| Compound | Symmetry | Case | Method | Remark | CBM effective mass [m₀] |
|---|---|---|---|---|---|
| W3MoSSe7 | P3m1 | -1% biaxial strain in the (0001) plane | rev-vdW-DF2 | - | 0.48 |
| ordered Ba0.5Sr0.5TiO3 | Amm2, no. 38 | - | rev-vdW-DF2 | - | 0.63 |
| HfZrO4 | Pc | - | PBEsol | - | 1.89 |
| GaNaK2P2 | Ibam, no. 72 | uniaxial strain ∥ [010]: +3%, transverse dimensions constant | PBE+D4 | - | 0.17 |
| ZrAl2SrO6 | Imm2, no. 44 | at p = 3 GPa | PBE | - | 1.22 |
| NbYO4 | P21, no. 4 | - | PBEsol | - | 1.50 |
| Al2GaAs3 | Imm2, no. 44 | uniaxial [100] strain of -3.6% | LDA | - | 0.32 |
| BiSbSe3 | Cc, no. 9 | biaxially strained by +2% in the (100) plane, cell otherwise fixed | WC | doubtful: the gap is so narrow that the bands may be inverted | 0.50 |
| ScAlN2 | R-3m | +3% uniaxial strain along [11-20] | PBEsol | doubtful | 0.36 |
| Na2La2Si3O10 | I4/mmm | -1.6% biaxial strain in the (001) plane | r2SCAN | - | 1.13 |
| Sr2ZrSnO6 | I4/m | -0.75% biaxial strain in the (001) plane | r2SCAN | - | 0.54 |
| Cd2MgS3 | Imm2, no. 44 | in the MgCd2Se3 lattice | PBEsol+D3(BJ) | - | 0.15 |
| ordered Sn0.75Ge0.25S2 | - | 2D slab | r2SCAN | - | 0.39 |
| ordered In0.75Al0.25P0.75As0.25 | P3m1, no. 156 | uniaxial strain ∥ [0001]: +1.5%, transverse dimensions constant | GLLB-SC | - | 0.09 |
| NbBiLi2O6 | R-3, no. 148 | -0.5% isotropic strain within the (0001) plane | PBE | - | 0.73 |
| TaAlBa2O6 | Fm-3m, no. 225 | - | PBE | - | 0.90 |
| α-Sr3P2O8 | R-3m, no. 166 | +1.6% isotropic strain within the (0001) plane | LDA | - | 0.45 |
| KLaHf2O6 | Pmm2 | - | PBE | - | 0.71 |
| ordered In0.5Al0.5P | P-4m2, no. 115 | - | RPBE | - | 0.14 |
| ordered SrZr0.5Ti0.5O3 | Amm2, no. 38 | in the Ba2ZrTiO6 lattice | PBEsol | doubtful | 0.84 |
| Ge2SiN4 | Cc, no. 9 | +1.12% [010]/[001] shear strain | r2SCAN | - | 0.30 |
| GaScO3 | R32, no. 155 | in the ScAlO3 lattice | r2SCAN | - | 0.60 |
| ordered Ga0.75Al0.25As | Amm2, no. 38 | uniaxial [001] strain of -4.5% | PBE | - | 0.03 |
| ordered NaCl0.8Br0.2 | R-3m, no. 166 | +2.4% isotropic strain within the (0001) plane | PBEsol | - | 0.37 |